atomic I adsorbed on Ru/Si-terminated CsCl-type RuSi(110) precovered with 5.1 I per nm², cell cross-section 0.97 nm^2
functional: rev-vdW-DF2
minimum adsorbate–surface I–Ru distance: 2.68 Å